Computed values

InMo3Se3 in P63/m, no. 176; r2SCAN+rVV10; E_f: -0.50 eV/atom
Lu5Pt2Sn in I4/mcm, no. 140; DFT (PBE); E_f: -0.90 eV/atom
CeThO4 in P4/mmm, no. 123; r2SCAN+rVV10; E_f: -4.00 eV/atom
AgZn2AlS4 in I-42m; HSE06 hybrid DFT; E_f: -0.93 eV/atom